DFT results

Zr2KN3 (space group R3m)
functional: r2SCAN
density: 5.14 g/cm³
cohesive energy: 5.85 eV/atom

Sn(SO4)(SeO4) (space group P-3)
functional: r2SCAN+rVV10, averaged at 300 K
mean hole mass: 14.63 mₑ

TiY2Sb4F30 (space group C2/m)
functional: r2SCAN
density: 3.96 g/cm³
energy above competing phases: -6 meV/atom
cohesive energy: 4.37 eV/atom

VRhO4 (space group Cmcm)
functional: DD-r2SCANH with spin-orbit coupling
excess of the least direct gap over the band gap by DD-r2SCANH: 0.22 eV